Calculated properties

crystal & symmetry & system & method & remark & result \\
\hline
baddeleyite-type HfO$_{2}$ & - & indium replacing hafnium complexed with hydrogen at an interstitial site, net spin 0 μB at charge 0 and 1 μB at charge -1 & HSE06 & one charge is never the lowest (negative U); the host also self-traps holes; such values missed their lab check & luminescence band width at 0 K for capture of a hole by the defect with charge -1 0.54 eV \\
monoclinic ZrO$_{2}$ & P2$_{1}$/c & palladium replacing zirconium, net spin 1 μB at charge +1 and 0 μB at charge 0 & DD-r2SCAN & the same atoms are lower as another defect; such values missed their lab check & emission linewidth at 0 K for electron capture by the +1 charge state 0.51 eV \\
4H-SiC & - & aluminum replacing silicon complexed with a silicon-on-carbon antisite, on the quasi-cubic site of C and the quasi-cubic site of Si, net spin 0 μB at charge +1 and 1 μB at charge 0 & DD-r2SCAN & such values missed their lab check & emission linewidth at 0 K for electron capture by the +1 charge state 0.37 eV \\
beta-Ga2O3 & C2/m & Li on Ga's site next to a vacancy of O, on the O site with 3 Ga neighbours at a mean 1.91 Å and the Ga site with 6 O neighbours at a mean 2.00 Å, net spin 1 μB at charge -1 and 0 μB at charge -2, in a metastable form at charge -2 & DD-r2SCAN & one charge is never the lowest (negative U); one vibration describes it poorly; the host also self-traps holes; such values missed their lab check & luminescence band width at 0 K for capture of a hole by the defect with charge -2 0.54 eV \\
wurtzite AlN & P63mc & Ga on Al's site next to a vacancy of Al, net spin 3 μB at charge 0 and 2 μB at charge -1 & HISS & such values missed their lab check & emission linewidth at 0 K for electron capture by the 0 charge state 0.53 eV; luminescence band width at 0 K for capture of a hole by the defect with charge -1 0.50 eV \\
diamond cubic Si & - & selenium at a substitutional site complexed with fluorine at an interstitial site, net spin 0 μB at charge +1 and 1 μB at charge 0 & HISS & it has rearranged away from the named sites; such values missed their lab check & luminescence band width at 0 K for capture of a hole by the defect with charge 0 0.05 eV \\
β-Si$_{3}$N$_{4}$ & - & carbon replacing silicon, net spin 1 μB at charge -1 and 0 μB at charge -2 & HISS & one charge is never the lowest (negative U); such values missed their lab check & luminescence band width at 0 K for capture of a hole by the defect with charge -2 0.90 eV \\
α-quartz SiO$_{2}$ & P3$_{2}$21 & sulfur replacing oxygen complexed with lithium at an interstitial site, net spin 1 μB at charge 0 and 0 μB at charge -1 & HISS & one charge is never the lowest (negative U); such values missed their lab check & luminescence band width at 0 K for capture of a hole by the defect with charge -1 0.66 eV \\
cubic GaP & - & arsenic replacing gallium, net spin 0 μB at charge +2 and 1 μB at charge +1 & r2SCAN & the same atoms are lower as another defect; such values missed their lab check & emission linewidth at 0 K for electron capture by the +2 charge state 0.20 eV \\
cubic C & Fd-3m & oxygen-vacancy complex, net spin 0 μB at charge +2 and 1 μB at charge +1 & r2SCAN & may be a broken-symmetry spin state; one charge would lose its carrier to a band; such values missed their lab check & emission linewidth at 0 K for electron capture by the +2 charge state 0.24 eV \\
zinc blende SiGe & - & silver replacing silicon, an ordered alloy, net spin 2 μB at charge +1 and 1 μB at charge 0 & HSE06 & the spin is unsure; such values missed their lab check & emission linewidth at 0 K for electron capture by the +1 charge state 0.06 eV; luminescence band width at 0 K for capture of a hole by the defect with charge 0 0.06 eV \\
α-Al$_{2}$O$_{3}$ & R-3c & cobalt replacing aluminum, net spin 2 μB at charge 0 and 3 μB at charge -1, in a metastable form at charge 0 & HSE06 & a lower electronic state was found; such values missed their lab check & emission linewidth at 0 K for electron capture by the 0 charge state 0.76 eV; luminescence band width at 0 K for capture of a hole by the defect with charge -1 0.69 eV \\
wurtzite GaN & - & manganese replacing gallium complexed with hydrogen at an interstitial site, net spin 4 μB at charge +1 and 5 μB at charge 0 & r2SCAN & such values missed their lab check & emission linewidth at 0 K for electron capture by the +1 charge state 0.44 eV \\
rutile TiO2 & P42/mnm & Re on Ti's site, net spin 0 μB at charge +3 and 1 μB at charge +2 & HISS & depends on the cell's size; such values missed their lab check & emission linewidth at 0 K for electron capture by the +3 charge state 0.56 eV \\